Computed values

MACE-MPA-0 (machine-learned potential) predicts that Pd₂BC₂ (#139) (remark: without LO-TO splitting) has a highest zone-center phonon of 1330 cm⁻¹.

r²SCAN gives TaTiSi (#156) a volume of 16.6 Å³ per atom.

GGA-PBEsol gives HgZnTe₂ (#115) a shear modulus (Hill average) of 17.57 GPa, a Young's modulus (Hill average) of 46.78 GPa, an elastic constant C11 of 73.40 GPa, an elastic constant C12 of 26.48 GPa, an elastic constant C13 of 39.02 GPa and an elastic constant C33 of 60.64 GPa.

PET-OMAD-S (machine-learned potential) predicts that δ-HfN (at p = 3 GPa) has a bulk modulus of 264 GPa. In experiments on HfN (Fm-3m) at ambient pressure, the bulk modulus is 260 GPa.